[r2SCAN] diamond (carbon), pair made of a S substitutional and an O substitutional, charge +1, Cs symmetry, atom: the defect's O, with 2 C as neighbours: Einstein frequency along the stiffest axis (all other atoms fixed) = 931 1/cm, second-highest vibrational wavenumber from the single-atom partial Hessian (all other atoms frozen) = 736 1/cm, Einstein wavenumber along the softest principal axis (all other atoms fixed) = 552 1/cm
[r2SCAN] Si0.5Ge0.5(100)-(2×1) with one H on each dimer atom, then H replaced by Cl at 0.8 per nm², recoil ejection of Cl from the surface, outermost Cl coordinated to 1 Si of the surface, kicked straight out along the normal, lateral cell area 1.22 nm², 0 K (remark: Bader's method divides the host's own bonds unreliably): mean partial charge from Bader analysis on the silicon attached to it before momentum transfer = 0.93 e
[HSE06-D3(BJ)//r²SCAN+rVV10] GaN(0001) (0.75 ML NH2 + 0.25 ML NH3, occupying all Ga top sites), etch step *Ga + *NH2 + HCl(g) → *Ga-Cl + NH3(g) (HCl turning NH2 into NH3), cell area 1.05 nm² (remark: not checked against measurements; the polar slab has an unscreened field): reaction energy from the separated reactants to the separated products, at the best site found = -1.39 eV, reaction energy from the separated reactants to the adsorbed products, before desorption = -0.82 eV
[r²SCAN with HSE06 band edges] PbZrO3 (space group Pbam), Cr on Pb's site, on the 4g site with 4 O neighbours at a mean 2.50 Å (remark: not converged with the cell's size; less sure for a partly filled d or f shell; the host's gap is unsure; this method missed its lab check): (0/2-) thermodynamic transition level above the valence band edge = 3.52 eV, (0/2-) thermodynamic transition level below the conduction band edge = 0.33 eV
[HSE06] AlGa3P4 (space group P-43m, #215), Mn at the Ga position, ordered alloy (remark: this method missed its lab check on levels): photoluminescence linewidth at 300 K for recombination of a conduction-band electron with the defect in charge state 0 = 0.27 eV
[HSE06 ΔSCF on r²SCAN+rVV10 geometries] HfO2(-111) (monoclinic, hydroxylated, 2.3 terminal OH + 2.3 bridging OH + 2.3 H2O per nm²), surface Hf atom (bonded to 6 O; 2.3 Å below the adsorbate-free surface's top heavy atom) beside intact adsorbed Hf(NEtMe)4, coverage 0.76 × 10¹⁴ cm⁻² (remark: its lab check passed, but had no case like this; at best metastable, as a reacted form is lower; a bond of the surface opens; less sure for a transition metal in a compound): binding energy offset of the hafnium 4f7/2 photoemission peak from the substrate's own peak = 0.06 eV
[r²SCAN on HSE06 geometries] bixbyite yttrium sesquioxide, pair made of an O self-interstitial and an O self-interstitial, charge +1, spin 1/2, about C1 symmetry, nucleus: O with 4 Y at 2.22 to 2.35 Å, 2.95 Å from the atom with the most spin: nuclear quadrupole coupling constant of ¹⁷O = 0.90 MHz, integrated spin magnetization in the atom's Voronoi volume = 0.024 electrons
[r²SCAN+rVV10] Si(100)-p(2×2), bare, with buckled dimers, reaction SiH3(NiPr2) → SiH3* + NiPr2* (dissociative adsorption), simulation cell of area 1.18 nm² (remark: not checked against measurements): energy change on reactant adsorption (adsorbed minus separated) = -1.28 eV, E_product − E_separated reactants at the lowest-energy site found = -2.69 eV
[r2SCAN] amorphous In-Ga oxide (In:Ga = 1:2), O atom (bonded to 1 In and 3 Ga; 2.69 Å from the defect) at an O vacancy holding one H (charge +1; as H on metal; the missing O was bonded to 3 Ga; nearest metals Ga at 1.9 Å, Ga at 2.3 Å, Ga at 2.7 Å, Ga at 2.9 Å and Ga at 2.9 Å) (remark: not checked against measurements; a learned potential made the glass; without the cell's charged background, about 0.2 eV higher per unit of positive charge; with the core hole its sign may differ): initial-state chemical shift of the O 1s binding energy from its mean in the defect-free film = 0.66 eV, O 1s binding energy shift in the initial-state approximation, relative to the same atom without the defect = -0.09 eV
[r²SCAN-D4/SMD//B3LYP-D4 with 12 explicit outer waters] the aqueous equilibrium [Ce(H2O)8]³⁺ + NO2⁻ ⇌ [Ce(NO2)(H2O)7]²⁺ + H2O, ligand, in any protonation state: nitrite (remark: the same calculation in ωB97M-V/SMD missed its lab check; the method's mean absolute error on like measurements is 2.9 log units; Ce's f orbital was held fixed, which can move it by several kJ/mol): log K for binding at 25 °C = 4.8
[DD-PBE0 on HSE06 geometries] rock-salt magnesium monoxide, pair made of Na at the Mg position and N at the O position, charge +3, spin 1/2, about C1 symmetry, nucleus: Mg with 5 O at 1.87 to 2.47 Å and 1 N at 1.96 Å, 1.96 Å from the atom with the most spin (remark: the isotropic part lacks core polarization): ²⁵Mg isotropic hyperfine coupling constant = -6.54 MHz, ²⁵Mg axial hyperfine parameter b (A∥ = a + 2b) = -1.61 MHz
[HSE06] V_O–2H complex near the Al2O3/Ga-terminated GaAs(001) interface, 0.1 Å into the amorphous Al2O3 from interface 1, the upper cation-terminated (001) face of GaAs against Al2O3 (remark: one site in one model; includes a wider rearrangement of the stack; this method missed its lab check): E_t − E_v (+2/0), GaAs = 0.93 eV